[r2SCAN+rVV10] monoclinic As1 Ba2 Sb2 Sn2 (No. 12): wavelength (dip in reflectance) = 620 nm, reflectance (dip in reflectance) = 39 %
[r2SCAN meta-GGA] tetragonal In1 Pt1 Rh1 Ti1 (No. 119): reflectance (450 nm) = 55 %, reflectance (550 nm) = 54 %, reflectance (633 nm) = 55 %, reflectance (650 nm) = 55 %
[r2SCAN meta-GGA] monoclinic Mg1 Pd8 Zn2 (No. 12): field gradient Vzz (Mg) = -0.31 ×10²¹ V/m², field gradient's asymmetry (Mg) = 0.65, quadrupole coupling size (Mg) = 1.47 MHz, highest NQR line (Mg) = 0.412 MHz, field gradient Vzz (Zn) = -1.65 ×10²¹ V/m², field gradient's asymmetry (Zn) = 0.11
[r2SCAN meta-GGA] monoclinic B1 Li2 Na1 O3 (No. 14): mean electron mass = 0.68 m_e
[r2SCAN meta-GGA] orthorhombic Cu2 Ga9 Sr3 (No. 71): plasma frequency = 3.64 eV, rms Fermi velocity = 6.23 ×10⁵ m/s, resistivity times mean free path = 24.7 ×10⁻¹⁶ Ω m², lowest plasma frequency = 2.93 eV, highest plasma frequency = 4.10 eV, resistivity times mean free path along best axis = 20.1 ×10⁻¹⁶ Ω m²
[r2SCAN + SOC] monoclinic Ga1 S4 Sr1 Y1 (No. 11): valence spin splitting = 0.00 meV, valence spin splitting coefficient α = 0.00 eV Å, conduction spin splitting = 0.00 meV, conduction spin splitting coefficient α = 0.00 eV Å
[r2SCAN meta-GGA] orthorhombic Mg2 Y1 (No. 62): absorption of a small sphere in water (400 to 700 nm) = 20 μm²/μm³, absorption of a small sphere in water (700 to 1350 nm) = 5.9 μm²/μm³
[r2SCAN+U+rVV10] trigonal Cl6 Cs1 Fe1 Mn1 (No. 149): electrons per atom (filled shells, Cl 3p) = 5.6, band centre from the valence band top (filled shells, Cl 3p) = -2.30 eV
[r2SCAN shifted to the HSE06 gap] triclinic Ag1 Ca1 F6 (No. 2): refractive index at long wavelengths = 2.09, electronic permittivity = 4.35, refractive index at 589 nm = 3.01, birefringence at long wavelengths = 0.720, birefringence at 589 nm = 2.507, onset of direct absorption at 1 per μm = 2.29 eV
[r2SCAN meta-GGA] orthorhombic In2 La3 Zn3 (No. 63): permittivity at 633 nm (ε1) = -1.7, permittivity at 633 nm (ε2) = 23
[r2SCAN+rVV10] triclinic C16H10BrNO4 (No. 2): electron mass (at 8° from a) = 7.2 m_e, electron mass (along [111]) = 20 m_e
[r2SCAN+rVV10 shifted to the HSE06 gap] Na3SmBr6 (R-3) (remark: 4f levels left out): onset of direct absorption at 1 per μm = 5.70 eV, computed onset above band gap = 0.12 eV, onset of direct absorption at 10 per μm = 5.74 eV, direct absorption at 589 nm = 0.00 per μm, efficiency of an ideal solar cell 0.5 μm thick by direct absorption = 0.0 %